Task: estimate the HSE06 hybrid DFT result for Na2GeSiS4 (Pmn21).
Answer: volume per atom 24.1 Å³/atom

Task: estimate the r2SCAN meta-GGA result for In3GaGe10N16 (P1, #1).
Answer: magnetic moment per atom 0.00 Bohr magnetons per atom

Task: estimate the HSE06+D3 result for Hg3(BF4)2F4 (P6_3, #173).
Answer: calculated lowest direct bandgap 4.09 eV, calculated band gap with SOC 3.63 eV, mass per unit volume 6.09 g/cm3 and energy relative to competing phases 6 meV/atom

Task: estimate the r2SCAN+rVV10 result for zinc gallium selenide (ZnGa2Se4) (C2, #5).
Answer: volume per atom 23.7 Å³/atom

Q: What does DFT (PBEsol) give for Ni3GeTe2 (P6_3/mmc, #194)?
A: The volume per atom is 17.7 Å³/atom.

Task: estimate the r2SCAN+rVV10 result for Cd3Al2Sn3As8 (I-43m, #217).
Answer: mass per unit volume 5.23 g/cm3, energy relative to competing phases 61 meV/atom and cohesive energy 3.12 eV/atom

Task: estimate the r2SCAN+U+rVV10 result for the (01-11) facet of Mn7Pt2I14 (P-3, #147).
Answer: γ_surf 0.24 J m-2

Task: estimate the r2SCAN+rVV10 result for CaGe3 (R-3m, #166).
Answer: bulk modulus K 61 GPa